Calculated properties

According to OFR2, a (100) slab of LaAu6 (C2/c) (film 7.7 angstroms in thickness) (remark: doubtful) has a density of states within about 0.2 eV of the Fermi level of 0.282 states/eV per atom.
At the DFT-HSE06 level, a (100) slab of Ir3Cu4Al3 (P2/m) (film 22.5 angstroms in thickness) (remark: doubtful: the cells may differ in a second way, such as a distortion that only some of them made, so their differences needn't come from the stated change) shows a density of states within about 0.2 eV of the Fermi level of 0.343 states/eV per atom.
At the DFT-PBEsol level, L12 MnPd3 (Pm-3m) shows a density of states within about 0.2 eV of the Fermi level of 1.073 states/eV per atom, a spin polarisation near the Fermi level of 3.59 % and a largest spin moment on one atom of 3.896 μB. Experiment gives MnPd3 (tetragonal, I4/mmm) an ordered moment of 4.1 μB (for Mn, 77 K).
At the r2SCAN+D4 level, a (100) slab of In3B2PAs4 (Imm2) (film 7.6 angstroms in thickness) shows a density of states within about 0.2 eV of the Fermi level of 0.099 states/eV per atom.
According to optB86b-vdW, the (10-10) surface of Mg6Ir2Ag (P-3m1) (7.9 Å film) (remark: doubtful) has a density of states within about 0.2 eV of the Fermi level of 0.426 states/eV per atom.
At the DFT-r2SCAN level, YPtAg2 (I4/mmm) shows a density of states within about 0.2 eV of the Fermi level of 0.303 states/eV per atom and a mean Fermi velocity of 6.543 10⁵ m/s.
At the DFT-HSE06 level, the (100) surface of BaMg2Si2 (I4/mmm) (13.8 Å film) shows a density of states within about 0.2 eV of the Fermi level of 0.126 states/eV per atom.
At the DFT-HSE06 level, a (010) slab of Ca2MgPd2 (Immm) (film 11.7 angstroms in thickness) shows a density of states within about 0.2 eV of the Fermi level of 0.389 states/eV per atom.